{"compound": "Ga₂Co", "space_group": "Cmcm", "method": "PET-OMat-S (machine-learned potential)", "VRH shear modulus G [GPa]": 55.23, "VRH Young's modulus [GPa]": 144.4, "Poisson's ratio (Voigt–Reuss–Hill average)": 0.307, "longitudinal wave velocity of the polycrystalline aggregate [km s⁻¹]": 5.034, "shear sound speed (polycrystalline) [km s⁻¹]": 2.655, "Debye temperature from elastic constants [K]": 366.6}
{"compound": "Fe4Rh5Cu", "space_group": "P4/mmm", "method": "PET-OMat-S (machine-learned potential)", "VRH shear modulus G [GPa]": 65.06, "VRH Young's modulus [GPa]": 174.0, "stiffness matrix element C11 [GPa]": 217.4, "stiffness matrix element C12 [GPa]": 166.8, "stiffness matrix element C13 [GPa]": 153.3, "stiffness matrix element C33 [GPa]": 221.4}
{"compound": "Bi₄Te₄SO", "space_group": "P2/m", "method": "SevenNet-l3i5+D3(BJ) (machine-learned potential)", "VRH shear modulus G [GPa]": 15.08, "VRH Young's modulus [GPa]": 40.30, "maximum phonon frequency at Γ (simulation cell) [cm⁻¹]": 198.5, "Poisson's ratio (Voigt–Reuss–Hill average)": 0.337}
{"compound": "InCs₂Br₃Cl₂", "space_group": "Cm", "method": "SG4", "VRH shear modulus G [GPa]": 2.54, "VRH Young's modulus [GPa]": 6.67, "maximum phonon frequency at Γ (simulation cell) [cm⁻¹]": 300.8, "E_mix (ref. Cs₂InCl₅ and Cs₂InBr₅, both I4mm) [meV atom⁻¹]": 2.107, "Poisson's ratio (Voigt–Reuss–Hill average)": 0.311, "longitudinal wave velocity of the polycrystalline aggregate [km s⁻¹]": 1.609}
{"compound": "ZnCaO₂", "space_group": "Pnma", "method": "GGA-PBEsol", "VRH shear modulus G [GPa]": 61.48, "VRH Young's modulus [GPa]": 156.1, "Poisson's ratio (Voigt–Reuss–Hill average)": 0.269, "longitudinal wave velocity of the polycrystalline aggregate [km s⁻¹]": 6.328, "shear sound speed (polycrystalline) [km s⁻¹]": 3.555}
{"compound": "SnCu₂Zr", "space_group": "P6₃/mmc", "method": "MACE-MPA-0 (machine-learned potential)", "VRH shear modulus G [GPa]": 38.02, "VRH Young's modulus [GPa]": 103.8, "stiffness matrix element C11 [GPa]": 176.6, "stiffness matrix element C12 [GPa]": 135.3, "stiffness matrix element C13 [GPa]": 77.90, "stiffness matrix element C33 [GPa]": 214.6}
{"compound": "AlCuMg₂", "space_group": "P6₃/mmc", "method": "PET-OMat-S (machine-learned potential)", "VRH shear modulus G [GPa]": 39.92, "VRH Young's modulus [GPa]": 99.72, "stiffness matrix element C11 [GPa]": 132.9, "stiffness matrix element C12 [GPa]": 59.23, "stiffness matrix element C13 [GPa]": 28.32, "stiffness matrix element C33 [GPa]": 108.5}
{"compound": "PtZr₂Ge", "space_group": "P2₁/m", "method": "MACE-MPA-0 (machine-learned potential)", "VRH shear modulus G [GPa]": 51.42, "VRH Young's modulus [GPa]": 136.2, "Poisson's ratio (Voigt–Reuss–Hill average)": 0.324, "longitudinal wave velocity of the polycrystalline aggregate [km s⁻¹]": 4.561, "shear sound speed (polycrystalline) [km s⁻¹]": 2.328, "Debye temperature from elastic constants [K]": 287.5}
{"compound": "ordered Mg₀.₇₅Hg₀.₂₅Te", "space_group": "P4̄3m", "method": "GGA-PBEsol", "VRH shear modulus G [GPa]": 12.00, "VRH Young's modulus [GPa]": 32.54, "stiffness matrix element C11 [GPa]": 47.21, "stiffness matrix element C12 [GPa]": 32.71, "stiffness matrix element C44 [GPa]": 16.82, "Poisson's ratio (Voigt–Reuss–Hill average)": 0.356}
{"compound": "BiZr₂La₂Sb", "space_group": "Fmm2", "method": "PET-OMat-S (machine-learned potential)", "VRH shear modulus G [GPa]": 29.75, "VRH Young's modulus [GPa]": 77.62, "Poisson's ratio (Voigt–Reuss–Hill average)": 0.305, "longitudinal wave velocity of the polycrystalline aggregate [km s⁻¹]": 3.735, "shear sound speed (polycrystalline) [km s⁻¹]": 1.980, "Debye temperature from elastic constants [K]": 214.8}
{"compound": "PtSn₂S₃Se₃", "space_group": "P3m1", "method": "BEEF-vdW", "VRH shear modulus G [GPa]": 14.43, "VRH Young's modulus [GPa]": 35.86, "stiffness matrix element C11 [GPa]": 108.9, "stiffness matrix element C12 [GPa]": 27.16}
{"compound": "InCu₅Au₆", "space_group": "P2/m", "method": "PET-OMat-S (machine-learned potential)", "VRH shear modulus G [GPa]": 18.67, "VRH Young's modulus [GPa]": 53.38, "Poisson's ratio (Voigt–Reuss–Hill average)": 0.430, "longitudinal wave velocity of the polycrystalline aggregate [km s⁻¹]": 3.267, "shear sound speed (polycrystalline) [km s⁻¹]": 1.147, "Debye temperature from elastic constants [K]": 154.9}